Calculated properties

* As5Sb3Sc6Y2 (Imm2, no. 44): DFT (r2SCAN) mean As–neighbor distance (6 nearest neighbors) 2.854 Å
* Rh2O3(II)-type aluminum(III) oxide, Mo_Al defect, doped with 12.5% molybdenum: TM (remark: doubtful: differences from other cells or methods may come from unequal k-meshes, smearings or other settings) maximum site-projected spin moment 2.427 μ_B
* Ga2TiV2 (P4/mbm, no. 127): PET-MAD-S 1.6 (machine-learned potential) GH 96.59 GPa, Young's modulus (Voigt–Reuss–Hill average) 237.6 GPa, elastic constant C11 271.7 GPa, elastic constant C12 64.08 GPa, elastic constant C13 109.9 GPa, elastic constant C33 209.6 GPa
* CdI2-type zirconium(IV) telluride, Pt_Zr defect, substitution level 1/9: PET-OMat-S (machine-learned potential) (remark: doubtful: it includes the strain energy of another functional's geometry) energy of substitution 2.51 eV
* FeCo11Ni3Cu3 (Cm), close pair: EAM (force field) energy of the pair relative to the two isolated defects 0.007 eV
* Cl6LaNa3(10-10) slab (R-3, no. 148), 8.1-Å-thick slab: mBEEF (remark: doubtful: it includes the strain energy of another functional's geometry) γ_surf 0.25 J/m²
* Al3BP4 (Cm): rev-vdW-DF2 calculated energy band gap 1.09 eV
* BaPd2Sb2Zr(10-10) slab (P-3m1, no. 164), 11.8-Å-thick slab: hybrid DFT (HSE06) calculated energy band gap 0.00 eV